- LiCa2NS (P4/mmm): DFT (r2SCAN) lattice constant a 4.757 Å, lattice constant c 3.903 Å, density 2.504 g/cm³, mean distance to the nearest neighbour 2.347 Å
- rhombohedral CdIn₄Sb₄Se (R3m): DFT (r2SCAN) lattice constant a 4.595 Å, lattice constant c 55.89 Å, density 5.545 g/cm³, mean distance to the nearest neighbour 2.776 Å
- 2H-WSe₂, -2% [0001] uniaxial strain: r2SCAN+D3(BJ) lattice constant a 3.303 Å, lattice constant c 12.81 Å, density 9.377 g/cm³, mean distance to the nearest neighbour 2.529 Å, shortest distance from W to its first shell of neighbours 2.529 Å, longest distance from W to its first shell of neighbours 2.529 Å [measured: unstrained WSe2 (2H, P63/mmc): density 9.35 g/cm³; unstrained WSe2 (P63/mmc): a = 3.28 Å]
- rhombohedral BaIr₂Cu (R3m), -2.4% (0001) biaxial strain: DFT (r2SCAN) lattice constant a 4.255 Å, lattice constant c 16.74 Å, density 11.11 g/cm³, mean distance to the nearest neighbour 2.644 Å, shortest distance from Ir to its first shell of neighbours 2.461 Å, longest distance from Ir to its first shell of neighbours 2.557 Å